{"compound": "Bi/6H-SiC(0001)", "method": "r²SCAN with HSE06 band edges", "remark": "this method failed its lab check", "electron injection barrier [eV]": 0.98, "hole injection barrier [eV]": 1.93}
{"compound": "rhombohedral PdCoO2(0001) contact on trigonal BaMg2Bi2(0001)", "method": "r²SCAN+rVV10 with HSE06 band edges", "remark": "this method failed a lab check: a barrier's change between two metals on one substrate", "electron injection barrier [eV]": 0.24}
{"compound": "Sn(100) bonded to scheelite-structured PbWO4(001)", "method": "r²SCAN+rVV10 with HSE06 band edges", "electron injection barrier [eV]": 1.12}
{"compound": "YS/ZnO(0001)", "method": "r²SCAN with HSE06 band edges", "remark": "this method failed its lab check", "electron injection barrier [eV]": -0.89, "hole injection barrier [eV]": 3.39}
{"compound": "Gd3Si5/4H-SiC(000-1)", "method": "r²SCAN with HSE06 band edges", "remark": "this method failed its lab check; 4f levels left out", "electron injection barrier [eV]": 2.32, "hole injection barrier [eV]": 0.82}
{"compound": "P63/mmc Ru(10-10) on I-42d ZnCN2(100)", "method": "r²SCAN+rVV10 with HSE06 band edges", "remark": "this method failed a lab check: a barrier's change between two metals on one substrate", "electron injection barrier [eV]": 1.99, "hole injection barrier [eV]": 2.93}
{"compound": "Ba on GaN(000-1)", "method": "r²SCAN with HSE06 band edges", "remark": "this method failed its lab check", "electron injection barrier [eV]": 1.62, "hole injection barrier [eV]": 1.53}
{"compound": "P-6m2 TaN(10-10) on P42/mnm GeO2(100)", "method": "r²SCAN+rVV10 with HSE06 band edges", "remark": "this method failed a lab check: a barrier's change between two metals on one substrate", "electron injection barrier [eV]": 0.90, "hole injection barrier [eV]": 2.85}
{"compound": "V(110) on LaAlO3(11−20) (rhombohedral perovskite structure)", "method": "r²SCAN+rVV10 with HSE06 band edges", "electron injection barrier [eV]": 1.21}
{"compound": "CaSi/Ga2AsSb(110)", "method": "r²SCAN with HSE06 band edges", "remark": "this method failed a lab check: a barrier's change between two contacts on one III–V crystal; this method failed a lab check: a barrier's change between two nitrides or other such compounds on Si or Ge", "electron injection barrier [eV]": 0.10, "hole injection barrier [eV]": 0.32}
{"compound": "CaCu5-type ThIr5(10-10) contact on triclinic HfZrO4(101) [baddeleyite (-101)]", "method": "r²SCAN+rVV10 with HSE06 band edges", "remark": "this method failed a lab check: a barrier's change between two metals on one substrate", "electron injection barrier [eV]": 1.29, "hole injection barrier [eV]": 4.07}
{"compound": "Re3B on GaN(000-1)", "method": "r²SCAN with HSE06 band edges", "remark": "this method failed its lab check", "electron injection barrier [eV]": 0.79, "hole injection barrier [eV]": 2.36}
{"compound": "rock-salt NdSb(100) contact on tetragonal BaHI(001)", "method": "r²SCAN+rVV10 with HSE06 band edges", "remark": "this method failed a lab check: a barrier's change between two metals on one substrate; 4f levels left out", "electron injection barrier [eV]": 1.39, "hole injection barrier [eV]": 2.10}
{"compound": "P-3m1 Ta2C(0001) on Fddd RuGa2(001)", "method": "r²SCAN+rVV10 with HSE06 band edges", "remark": "this method failed a lab check: a barrier's change between two metals on one substrate", "electron injection barrier [eV]": 0.67, "hole injection barrier [eV]": -0.08}
{"compound": "monolayer TiS3 on a TaS2 electrode", "method": "r²SCAN+rVV10 with HSE06 band edges", "remark": "this method failed a lab check: a barrier's change between two contacts, against spectra", "electron injection barrier [eV]": 0.927, "hole injection barrier [eV]": 0.189}
{"compound": "HfNi2Ga/ZnO(10-10)", "method": "r²SCAN with HSE06 band edges", "remark": "this method failed its lab check", "electron injection barrier [eV]": -0.26, "hole injection barrier [eV]": 2.76}
{"compound": "CuPd(110) bonded to bixbyite-structured Y2O3(110)", "method": "r²SCAN+rVV10 with HSE06 band edges", "electron injection barrier [eV]": 2.83}
{"compound": "tetragonal TiAlN2(001) [rock salt (100)] contact on tetragonal SnO(001)", "method": "r²SCAN+rVV10 with HSE06 band edges", "remark": "this method failed a lab check: a barrier's change between two metals on one substrate", "electron injection barrier [eV]": 0.19, "hole injection barrier [eV]": 0.06}
{"compound": "P42/mnm RuO2(100) on F-43m AlP(110)", "method": "r²SCAN+rVV10 with HSE06 band edges", "remark": "this method failed a lab check: a barrier's change between two metals on one substrate", "electron injection barrier [eV]": 1.17, "hole injection barrier [eV]": 1.09}
{"compound": "rhombohedral B13C2(01-12) contact on orthorhombic CaTiO3(010)", "method": "r²SCAN+rVV10 with HSE06 band edges", "remark": "this method failed a lab check: a barrier's change between two metals on one substrate", "electron injection barrier [eV]": 0.18, "hole injection barrier [eV]": 3.75}
{"compound": "V5Si3 on Ga2AsP(001)", "method": "r²SCAN with HSE06 band edges", "remark": "this method failed its lab check", "electron injection barrier [eV]": 0.95, "hole injection barrier [eV]": 0.85}
{"compound": "CuAu(101) bonded to rock salt-structured NaF(001)", "method": "r²SCAN+rVV10 with HSE06 band edges", "electron injection barrier [eV]": 4.38}
{"compound": "Lu on InP(001)", "method": "r²SCAN with HSE06 band edges", "remark": "this method failed a lab check: a barrier's change between two contacts on one III–V crystal; this method failed a lab check: a barrier's change between two nitrides or other such compounds on Si or Ge", "electron injection barrier [eV]": 0.19, "hole injection barrier [eV]": 1.15}
{"compound": "L12 NbIr3(110) contact on tetragonal AlInP2(100) [zincblende (110)]", "method": "r²SCAN+rVV10 with HSE06 band edges", "remark": "this method failed a lab check: a barrier's change between two metals on one substrate", "electron injection barrier [eV]": 1.05, "hole injection barrier [eV]": 1.13}